We ran r²SCAN+rVV10 on an uncharged 180° domain wall in a CuInP2S6-type monolayer of CuYP2S6 (started between two rows of mobile ions, two walls per 2 cells) (remark: not checked against measurements; the wall may be at a saddle, and functionals differ widely) and found that its domain-wall energy per unit length (negative when stripes are favoured) is -10.06 meV/Å and its maximum polar displacement between domain walls normalized to the single-domain value is 1.06. We ran r²SCAN+rVV10 on a charge-neutral 180° domain wall in single-layer SnGeTe$_2$ of the SnS type, Ge and Te above and Sn and Te below (started on a row with a lower metal, two walls per 10 cells) (remark: not checked against measurements; the wall may be at a saddle, and functionals differ widely) and found that its domain-wall energy per unit length (negative when stripes are favoured) is 63.45 meV/Å, its wall width (steepest-slope definition, between rows) is 5.7 Å and its maximum polar displacement between domain walls normalized to the single-domain value is 0.99.